Calculated properties

[the RPA on a reaction (on r²SCAN's orbitals)] Nb3Au2 [I4/mmm]: RPA-calculated energy liberated on incorporation of H2 = 0.49 eV per molecule
[the RPA on a reaction (on r²SCAN's orbitals)] Nb3Be2 [P4/mbm]: RPA-calculated energy liberated on incorporation of H2 = 1.17 eV per molecule
[the RPA on a reaction (on r²SCAN's orbitals, with some energies from r²SCAN)] Zr5Mn [Cmmm] (remark: with the correction of another form of a product): RPA-calculated energy liberated on incorporation of H2 = 1.91 eV per molecule
[the RPA on a reaction (on r²SCAN's orbitals)] Ti3MoRh [I4mm], reaction: uptake_H2: RPA-calculated energy liberated on incorporation of H2 = 1.87 eV per molecule